Simulation summary

* aminated (001) surface of monoclinic HfO$_2$ with bridging NH$_2$ and OH densities of 3.8 and 3.8 nm⁻², respectively, HfCl4 adsorbed on a full inhibitor layer of aniline (bound by aniline + NH2* → C6H6N* + NH3; 3.8 per nm²), less one molecule per cell,, surface cell area 1.06 nm², p = 10 Pa: transition-state theory on rev-vdW-DF2//r2SCAN+rVV10 (remark: not checked against measurements; the slab has a lower form; with estimated vibrations) common logarithm of the fraction of sites occupied by the intact molecule at equilibrium at 250 °C, disregarding reactions -0.2
* bare (110) face of molybdenum, MoO2Cl2 adsorbed on a full inhibitor layer of octylphosphonic acid (bound by OctPO3H2 → PC8H18O3* + ½ H2; 5.9 per nm²), less one molecule per cell,, A = 1.54 nm² per cell: r2SCAN+rVV10 (remark: it binds more strongly between the inhibitors; the reference layer relaxed to a lower form) shortest molybdenum–hydrogen distance, from the molecule to an inhibitor 3.04 Å, z(Mo, precursor) − z(top heavy atom, undisturbed layer) 0.9 Å, net Bader charge on the adsorbed molecule -0.35 e